First-principles data

NbMoB4 [P6/mmm]; SevenNet-l3i5 (machine-learned potential); bulk modulus 292 GPa
Al2LaLuO6 [R3]; SevenNet-l3i5 (machine-learned potential); bulk modulus 164 GPa
BaCa2PbO [P4/mmm]; PBE; bulk modulus 43 GPa
Ta5Nb2C7 [C2/m]; PET-MAD-S 1.6 (machine-learned potential); bulk modulus 249 GPa
SnPbGe2Se4 [Pm]; rVV10; bulk modulus 29 GPa
CHf4N3 [Pm-3m]; LDA; bulk modulus 300 GPa
ordered CsPbBr2.5Cl0.5 [I4/mmm]; PET-MAD-S 1.6+D3(BJ) (machine-learned potential); bulk modulus 22 GPa
GeMoSi5W2 [Cm]; PET-OMAD-S (machine-learned potential); bulk modulus 206 GPa